Calculated properties

compound  space group  functional  remark  result  measured
TiGe2(010)/hexagonal MoS2(0001) stack  -  r2SCAN+rVV10  -  shortest nearest-neighbour distance across the interface 2.88 Å; interface dipole barrier -0.0397 eV  -
tetragonal NdAu2Al2(001)  P4/nmm, #129  r²SCAN  -  E_surf 1.4 J/m^2  -
HoTl(111)/W5Si3(101) stack  -  r2SCAN+rVV10  -  interface separation energy 3.38 J/m^2; shortest nearest-neighbour distance across the interface 2.65 Å; ΔΦ (HoTl relative to W5Si3) -1.55 eV  -
LaSF  P4/nmm  r2SCAN+rVV10  -  B_0 102 GPa  -
SiO2(001) (P43212)/Si(100) heterojunction, fit 2  -  r2SCAN+rVV10 with HSE06 band edges  -  VBO (SiO2 relative to Si) -3.94 eV; CBO (SiO2 relative to Si) 2.53 eV  the interface of SiO2 with Si: valence band offset = 4.5 eV (Si's edge is the higher, thermally grown non-crystalline SiO2 on crystalline Si), conduction band offset = 3.2 eV (SiO2's edge is the higher, thermally grown amorphous oxide on silicon)
1T'-MoTe2(001) deposited on P(010)  -  r2SCAN+rVV10 with HSE06 band edges  this method failed a lab check: a barrier's change between two metals on one substrate  φ_Bn 0.398 eV; φ_Bp -0.00481 eV  -
amorphous Hf0.8Al0.2O1.16N0.5 gate dielectric on GaN  -  r2SCAN with hybrid band edges  a learned potential made the glass; this method failed a lab check: barrier for electrons  CBO (Hf0.8Al0.2O1.16N0.5 relative to GaN) 0.999 eV  -
Al2TiO5(010)/AlAs(110) stack  -  r2SCAN+rVV10  -  interface separation energy 0.601 J/m^2; shortest nearest-neighbour distance across the interface 1.81 Å; interface dipole barrier 0.185 eV  -